Simulation summary

Formula; Space group; Method; Share of Rashba's pattern in the conduction edge's spins in r2SCAN [%]; Valley splitting of the valence edge in r2SCAN [meV]
Rb2AuBi; Cmcm; r2SCAN with spin-orbit coupling; 0.00; 0.000